Simulation summary

HSE gives the V_O-2H complex in a-InGaZnO with In:Ga:Zn = 2:3:1 (mean over sites) (remark: a learned potential made the glass; not checked against measurements; in r2SCAN it would probably ionise first at some sites) a lowest barrier for a single H hop between metal atoms, charge state 0 of 1.02 eV.
r2SCAN-D4//ωB97X-D3(BJ) predicts that the dissociative attachment process e + ReOF → F + ReO⁻ in the gas phase (remark: not checked against measurements) has a minimum energy thermochemically required for the reaction at 0 K of 4.60 eV.
HSE06 + Boltzmann transport with a constant relaxation time gives Ti2Cu (space group I4/mmm) (r2SCAN structure) (remark: the same calculation in r2SCAN missed its lab check on Hall coefficients for a constant mean free path) an ordinary Hall coefficient for B ∥ a and ωcτ ≪ 1 at 295 K (RH < 0 for electrons) of 7.02 ×10⁻¹⁰ m³/C, an ordinary part of the weak-field Hall coefficient at 295 K for H//c (RH < 0 if electron-like) of 0.743 ×10⁻¹⁰ m³/C and a directionally averaged low-field Hall coefficient R0 at T = 295 K of 4.93 ×10⁻¹⁰ m³/C.
HSE06 on r2SCAN geometries predicts that an In atom (bonded to 6 O; 3.79 Å from the defect) at interstitial H (charge -1; as a hydroxyl; nearest metals Zn at 2.4 Å, Ga at 2.4 Å, Zn at 2.7 Å, In at 3.1 Å and In at 3.3 Å) in amorphous InGaZnO4 (remark: such values missed their lab check, which had only other elements; a learned potential made the glass; metals trap two of the electrons, and in HSE06 such forms are almost never as stable as charge +1; includes a lasting rearrangement of the glass; the sign means little, as η is near 1) has a ¹¹⁵In quadrupole coupling C_Q (eQV_zz/h) of -152 MHz.
r2SCAN+rVV10 gives the reaction O-H* + Mo(NtBu)2(NMe2)2 → O-Mo(NtBu)(NHtBu)(NMe2)2* (Mo(NtBu)2(NMe2)2 = bis(tert-butylimido)bis(dimethylamido)molybdenum) on methylated a-SiO2 slab modeling SiOCH, bearing 2.8 Si-CH3 groups and 1.4 OH groups per nm² (1.45 nm² cell) (remark: one patch of a glass that a learned potential made; the slab may have a lower form) a dTS(H–N) of the bond formed in the reaction of 1.12 Å, a dTS(Mo–O) of the bond formed in the reaction of 2.91 Å, a dTS(O–H) of the bond cleaved in the reaction of 1.41 Å and a lower limit of the transition-state imaginary frequency of 70 cm-1.
PBE0-D3(BJ)//ωB97X-D3(BJ) gives the gas-phase dissociation Mo(CO)2(PMe3) → Mo(CO)2 + PMe3 (remark: not checked against measurements; a ground state's spin is unsure) a bond dissociation energy at 0 K of 2.51 eV.
ωB97M-V/C-PCM//B3LYP-D4 predicts that the aqueous cleavage of the Hf-N bond of Hf(NH2)3-NHHf(NH2)3 (a cluster model of a nitrogen-rich nitride of Hf) by HCl (3 further explicit waters, etchant at 1 mol/L, its parts already together, a path on which the metal first binds the new group) (remark: this method missed its lab check; rough, as its top isn't a saddle; the metal has fewer neighbors than in many solids, so may react far more easily than its film; the metal may hold too few waters; ωB97M-V's barriers on metals are below measured ones; forms with a further bridge, which can be much lower, were left out) has a Gibbs energy of activation at 25 °C taken as the largest increase from the reactants or any preceding minimum of 65.7 kJ/mol and a log10 of the Eyring rate constant per bond (s⁻¹) at 25 °C and 1 M preassociated etchant of 1.3.
HSE06 + transition-state theory with r2SCAN prefactors predicts that an O vacancy in amorphous In-Ga oxide (In:Ga = 2:1) (mean over sites) (remark: a learned potential made the glass; not checked against measurements) has a log10 rate constant (s⁻¹) at 100 °C for the lowest-barrier vacancy migration step, q = +2 of 5.6, a log10 rate constant (s⁻¹) at 250 °C for the lowest-barrier vacancy migration step, q = +2 of 7.7 and a log10 rate constant (s⁻¹) at 400 °C for the lowest-barrier vacancy migration step, q = +2 of 8.8.
HSE06 ΔSCF on r2SCAN geometries predicts that an arsenic-on-boron antisite in zinc-blende boron arsenide (charge +2, atom: B with 4 As at 2.05 to 2.07 Å, 3.4 Å from the defect) (remark: such values missed their lab check, which had only other elements) has a B 1s core-level binding energy shift from the defect-free crystal of 0.88 eV.
harmonic transition-state theory on optB88-vdW//rev-vdW-DF2 gives H loss from adsorbed C2H4 to give CH2CH* and H* on the Al/Sc termination of Al3Sc(111) after preadsorption of 13.8 N atoms nm⁻² (1.16 nm² cell) (remark: the same calculation in rev-vdW-DF2 missed its lab check on clean surfaces' barriers; the surface itself rearranges; the layer rearranges into a higher form than its reference, and a lower one may exist; the layer rearranges into a lower form than its reference; the layer has a lower arrangement that the search missed; the barrier may be too high, as the path starts above the reactants' lowest state; counts from the reactant's rearranged layer; the top may be too high, as its layer is in a higher form than the reactant's; the layer is metastable) a common logarithm of the rate constant of the back reaction in s⁻¹ per site, at 300 °C and unit coverages of -7.3.
LAK on r2SCAN geometries gives an O atom (bonded to 2 In and 1 Ga; 3.53 Å from the defect) at an O vacancy holding one H (charge +1; as H on metal; the missing O was bonded to 1 In and 2 Ga; nearest metals Ga at 1.8 Å, In at 2.3 Å, Ga at 2.7 Å, In at 3.6 Å and In at 3.6 Å) in amorphous InGaZnO_x (In/Ga/Zn molar ratio 4/1/1) (remark: such values missed their lab check; a learned potential made the glass) a ¹⁷O quadrupole coupling C_Q (eQV_zz/h) of 4.22 MHz.
rev-vdW-DF2 gives CCHCHCHCCHC(a) → CHCCHCHCHC(a) + C(a) on the rhodium (211) surface (remark: not checked against measurements) a ΔE_rxn (species adsorbed separately) of -0.48 eV.
r²SCAN predicts that an O atom (bonded to 4 In; 3.24 Å from the defect) at an O vacancy holding one H (charge +1; as H on metal; the missing O was bonded to 3 In; nearest metals In at 2.1 Å, In at 2.3 Å, In at 2.5 Å, In at 3.1 Å and In at 3.2 Å) in amorphous indium-zinc oxide (5:1 In:Zn) (remark: not checked against measurements; a learned potential made the glass; without the cell's charged background, about 0.2 eV higher per unit of positive charge; with the core hole its sign may differ) has an initial-state ΔBE(O 1s) vs. the O mean in the defect-free film of 0.18 eV and an O 1s binding energy shift in the initial-state approximation, relative to the same atom without the defect of 0.11 eV.
GGA-PBEsol gives vacancy-mediated iron diffusion on the aluminum sublattice in aluminum nitride (path: the lowest for long-range travel within one plane, charge -3) (remark: a rival form or path lies close; not checked against measurements) a migration volume (positive if pressure raises the barrier) of -3.2 Å3.
r2SCAN on r2SCAN+rVV10 geometries gives an unsupported 6-cation-layer (010) slab cleaved from ferroelectric o-HfO2 (Pca21) (polar axis c, with 2 H2O taken up on each face per 26 Å² cell) (remark: not checked against measurements; sensitive to the arrangement of H) an abs(E_vac(top face) − E_vac(bottom face)) of 0.00 eV.
ωB97M-V/C-PCM//B3LYP-D4 predicts that the wet chemical oxidation of the Ge-Si bond in SiGe (cluster model GeH2(SiH3)-SiH3) by HO2⁻ in water (6 further explicit waters, etchant at 1 mol/L, multistep oxidation) (remark: this method missed its lab check; ωB97M-V's barriers for Ge and SiGe are far above those from measured etch rates) has a Gibbs energy of activation at 25 °C taken as the largest increase from the reactants or any preceding minimum of 46.5 kJ/mol and a lg(k/s⁻¹) per bond from Eyring theory at 25 °C and c(etchant) = 1 mol/L of 4.7.